Formula & Case & Method & Remark & Charge state stable throughout the band gap of amorphous InGaZn$_{4}$O$_{7}$ [e] \\
\hline
O vacancy next to 2 substitutional N on 2 neighboring O sites, near the interface of amorphous HfO$_{2}$ on amorphous InGaZn$_{4}$O$_{7}$ & 0.2 Å into the amorphous HfO2 from interface 1 & DFT-r2SCAN & one site in one model; shallow levels aren't counted; the defect moves or rebonds away from this site & 4 \\
vacant O site near the boundary between non-crystalline Al$_{2}$O$_{3}$ and non-crystalline InGaZn$_{4}$O$_{7}$ & 0.7 Å into the amorphous Al2O3 from interface 1 & TASK & one site in one model; shallow levels aren't counted; includes a wider rearrangement of the stack; a lower structure may be missing & 2 \\